{"formula": "Cu2Co2PtNi", "sg": "No. 123", "case": "(001)-plane biaxial strain: +0.5%", "xc": "DFT-LDA", "mean density of states in a window of roughly ±0.2 eV centred on EF [states/eV per atom]": 1.220, "spin polarisation in the vicinity of the Fermi level [%]": -67.65, "largest local spin magnetic moment μ_spin [μ_B]": 1.665}
{"formula": "Nb2Ge3", "sg": "I4/mmm", "xc": "r2SCAN+SOC", "mean density of states in a window of roughly ±0.2 eV centred on EF [states/eV per atom]": 0.464}
{"formula": "Pd3Ni3Ge2Si", "sg": "No. 189", "xc": "DFT (PBEsol)", "mean density of states in a window of roughly ±0.2 eV centred on EF [states/eV per atom]": 0.277, "Hill shear modulus [GPa]": 61.70, "aggregate Young's modulus Y (VRH) [GPa]": 167.5, "elastic stiffness constant C11 [GPa]": 267.8, "elastic stiffness constant C12 [GPa]": 143.3, "elastic stiffness constant C13 [GPa]": 178.2}
{"formula": "HfTiMoCu", "sg": "P4mm", "xc": "WC", "mean density of states in a window of roughly ±0.2 eV centred on EF [states/eV per atom]": 0.914, "mean carrier speed at the Fermi energy [10⁵ m/s]": 3.476}
{"formula": "NbRh", "sg": "No. 123", "case": "shear strain of +1.2% between the [100] and [001] directions", "xc": "r2SCAN meta-GGA", "mean density of states in a window of roughly ±0.2 eV centred on EF [states/eV per atom]": 0.787, "mean carrier speed at the Fermi energy [10⁵ m/s]": 6.294, "ΔE vs. the undeformed cell [meV per atom]": 0.746, "shear stress [GPa]": 1.270}
{"formula": "PtCoSi", "sg": "No. 216", "case": "in the unit cell of PtPdSi", "xc": "HSE06 hybrid DFT", "mean density of states in a window of roughly ±0.2 eV centred on EF [states/eV per atom]": 0.405, "spin polarisation in the vicinity of the Fermi level [%]": -17.91, "largest local spin magnetic moment μ_spin [μ_B]": 1.738}
{"formula": "RePt5", "sg": "No. 65", "xc": "HSE06 hybrid DFT", "mean density of states in a window of roughly ±0.2 eV centred on EF [states/eV per atom]": 0.777}
{"formula": "Ti2AgIn", "sg": "No. 123", "xc": "HISS", "mean density of states in a window of roughly ±0.2 eV centred on EF [states/eV per atom]": 0.445, "spin polarisation in the vicinity of the Fermi level [%]": 25.29, "largest local spin magnetic moment μ_spin [μ_B]": 0.931}
{"formula": "Ti2GeSi3", "sg": "C2", "xc": "DFT (PBEsol)", "mean density of states in a window of roughly ±0.2 eV centred on EF [states/eV per atom]": 0.371, "isotropically averaged Drude plasma energy [eV]": 5.071, "directionally averaged resistivity–mean free path product [10⁻¹⁶ Ω m²]": 12.44}
{"formula": "Sn3Pb3Si2", "sg": "P3m1", "case": "+1% biaxial strain in the (0001) plane", "xc": "DFT (PBEsol)", "mean density of states in a window of roughly ±0.2 eV centred on EF [states/eV per atom]": 0.217, "ΔE vs. the undeformed cell [meV per atom]": 1.396, "mean in-plane stress σ∥ (positive = tensile) [GPa]": 0.744}
{"formula": "Zr4PtCu", "sg": "No. 65", "xc": "HSE06 hybrid DFT", "mean density of states in a window of roughly ±0.2 eV centred on EF [states/eV per atom]": 0.589}
{"formula": "Mg2ScCu", "sg": "No. 216", "case": "in the unit cell of Mg2ScPd", "xc": "HSE06 hybrid DFT", "mean density of states in a window of roughly ±0.2 eV centred on EF [states/eV per atom]": 0.511, "mean carrier speed at the Fermi energy [10⁵ m/s]": 5.023}
{"formula": "NiAu3", "sg": "P4/mmm", "xc": "WC+SOC", "mean density of states in a window of roughly ±0.2 eV centred on EF [states/eV per atom]": 0.596, "mean carrier speed at the Fermi energy [10⁵ m/s]": 4.443}
{"formula": "BaAu2Ga2", "sg": "No. 139", "case": "[001] axis strained uniaxially by +0.75%", "xc": "HSE12", "mean density of states in a window of roughly ±0.2 eV centred on EF [states/eV per atom]": 0.428, "ΔE vs. the undeformed cell [meV per atom]": 0.160, "uniaxial stress σ (positive in tension) [GPa]": 0.289}
{"formula": "RbLiZnF6", "sg": "No. 149", "case": "in the unit cell of RbLiHgF6", "xc": "TASK", "remark": "doubtful: a missing or small moment may come from starting with too little spin, or none", "mean density of states in a window of roughly ±0.2 eV centred on EF [states/eV per atom]": 1.313}
{"formula": "Cu2MoBr6", "sg": "No. 148", "xc": "r2SCAN meta-GGA", "mean density of states in a window of roughly ±0.2 eV centred on EF [states/eV per atom]": 0.568, "spin polarisation in the vicinity of the Fermi level [%]": 98.70, "largest local spin magnetic moment μ_spin [μ_B]": 1.992}